Calculated properties

When acid hydrolysis of the Si–C bond in the low-k organosilicate cluster model Si(OSiH3)2(OH)-CH3 by aqueous H3O⁺ (3 additional explicit water molecules, 1 M etchant, dissociative pathway) is calculated with r²SCAN-D4/SMD//B3LYP-D4 (remark: this method missed its lab check; probably too high, as the hydronium must stay beside the bond), the ΔG‡ at 25 °C (maximum rise in G from the reactants or any prior minimum) is 177.8 kJ/mol and the per-bond log10 TST rate (rate in s⁻¹) for 1 M etchant at T = 25 °C is -18.3. We ran LC-ωPBE-D3(BJ)/SMD//B3LYP-D4 on the aqueous etch step in which acid hydrolysis with H3O⁺ breaks the Si-N bond of Si(OH)2-NH in silicon nitride modeled as the ring cluster Si(OH)2NH(SiH2NH)2 (3 additional explicit waters, etchant concentration 1 mol/L, associative mechanism, alternative to the lowest-energy path located) (remark: this method missed its lab check; ωB97M-V's Si-N barriers are far below those from measured etch rates) and found that its ΔG‡ at 25 °C (maximum rise in G from the reactants or any prior minimum) is 43.2 kJ/mol. When the aqueous cleavage of the Ge-Cl bond of Ge(OH)3-Cl by HF with H3O⁺ (reactants plus 3 explicit H2O, preformed etchant complex conc. 1 M, associative mechanism) is calculated with r²SCAN-D4/SMD//B3LYP-D4 (remark: this method missed its lab check), the ΔG‡ at 25 °C (maximum rise in G from the reactants or any prior minimum) is 42.3 kJ/mol and the common logarithm of the transition-state theory (TST) rate per bond per second with 1 molar pre-associated etchant at 25 °C is 5.4. When the solution-phase oxidation by HO2⁻ of the Si–Ge linkage in Si(OH)3–GeH3 (a cluster mimicking SiGe, with water as solvent) (explicit solvation by 3 extra waters, 1 molar etchant, oxidation in more than one elementary step) is calculated with ωB97M-V/C-PCM//B3LYP-D4 (remark: this method missed its lab check; ωB97M-V's barriers for Ge and SiGe are far above those from measured etch rates), the ΔG‡ at 25 °C (maximum rise in G from the reactants or any prior minimum) is 39.3 kJ/mol and the per-bond log10 TST rate (rate in s⁻¹) for 1 M etchant at T = 25 °C is 5.9.